Zn2InGaO5(10-12) surface (P6_3/mmc), top layer half a layer of O, then O, half a layer of Ga, Zn, half a layer of O and O, from the bulk band edges / r2SCAN meta-GGA / conduction band minimum below the vacuum level: 4.47 eV
Zr3(AsO4)4(O2)2(1-11) surface (P-1), top layer O, then 2 O (out of 3 O), O (out of 3 O) and As, from the bulk band edges / r2SCAN meta-GGA / conduction band minimum below the vacuum level: 6.80 eV
Li6Nb2O7 (P-1), (1-20) surface, ending in Li over Li4Nb2O7, from the bulk band edges / r2SCAN meta-GGA / conduction band minimum below the vacuum level: 2.05 eV
Cu3Sn(PO4)4(100) surface (Pm), top layer 3 O, then O, from the bulk band edges / HSE06 hybrid DFT / conduction band minimum below the vacuum level: 7.24 eV